Simulation summary

In₂S₂Te₂Zn (P1) by r2SCAN+rVV10 => gap slope with pressure 44.4 meV/GPa, calculated gap slope with log volume -1.59 eV, calculated least direct gap slope with log volume -1.59 eV, hydrostatic bulk modulus 35.9 GPa
Br₂CsISn (P4/mmm) by r2SCAN+rVV10 shifted to the HSE06 gap => refractive index at 589 nm (across c) 2.71, refractive index at 589 nm (along c) 2.85
AuMg₆Zn₅ (P2/m) by r²SCAN => electrons per atom (filled shells, Au 5d) 9.8, band centre from the Fermi level (filled shells, Au 5d) -5.32 eV, electrons per atom (filled shells, Zn 3d) 10, band centre from the Fermi level (filled shells, Zn 3d) -7.74 eV
Cr₂Si₆V (C222) by r²SCAN => shear modulus 171 GPa, Young's modulus 401 GPa, Poisson ratio 0.17, density 5.01 g/cm³, hydrostatic bulk modulus 202 GPa, universal anisotropy index 0.02
La6IrPt2N (P21/c) by r²SCAN => mean Bader charge (La) 1.31 e, mean Bader charge (Ir) -1.89 e, mean Bader charge (Pt) -2.09 e, mean Bader charge (N) -1.82 e
ZrV2Mn3 (P4/mmm) by r²SCAN (remark: may be wrong, to judge by measurements) => mean spins with what they induce (V) 2.52 μB
Cd₂Ge₇O₁₆ (P4̄b2) by r2SCAN+SOC => valence spin splitting 0.00 meV, conduction spin splitting 0.00 meV
C₆H₁₀Cl₄CuN₈ (P2₁/c) by r2SCAN+rVV10 => magnetic moment 0.03 μB/atom